DFT results

According to r²SCAN, carbon on the silicon site complexed with fluorine on the oxygen site in α-quartz SiO2 (P3_221) (charge 0, C1 symmetry, local vibrational mode: the 2nd highest of 4, mainly a stretch of Si-F, in a phonon gap) (remark: its lab check passed, but had no case like this) has a ²⁸Si→³⁰Si isotope shift of the harmonic frequency for one Si atom 1.58 Å from the defect's F of -13.2 1/cm.

At the r²SCAN level, C on Si's site next to Ti on Si's site in 4H-SiC (P63mc) (4H polytype, charge 0, C1 symmetry, local vibrational mode: the 3rd highest of 5 found about its light atoms, in a phonon gap) (remark: its lab check passed, but had no case like this; the defect has a further local mode, which wasn't calculated) shows a harmonic vibrational frequency shift on substituting ¹³C for the defect's ¹²C of -3.8 1/cm and a Δω_harm (¹²C→¹³C, one C at 1.69 Å from defect C) of -5.6 1/cm.

According to r²SCAN, carbon on the nitrogen site complexed with carbon on the silicon site in beta-Si3N4 (P6_3/m) (charge -1, Cs symmetry, local vibrational mode: the only one found about its light atoms, shared by the defect's C and C) (remark: further local modes may be missing) has a ¹²C→¹³C isotope shift of the harmonic frequency with both defect C atoms substituted of -56.3 1/cm.

At the r²SCAN level, a substitutional silicon impurity complexed with a hydrogen interstitial defect in diamond (C) (charge -1, C3v symmetry, local vibrational mode: the highest of 2, mainly a stretch of Si-H) shows a deuterium isotopic shift Δν in the harmonic approximation (D substituted for the defect H) of -780.0 1/cm and a ratio of harmonic wavenumbers before and after replacing the H atom in the defect with deuterium of 1.395.